First-principles data

With PET-MAD-S 1.6 (machine-learned potential), we obtain for ordered AlP0.2As0.8 [Imm2] a formation energy of -0.6 eV/atom.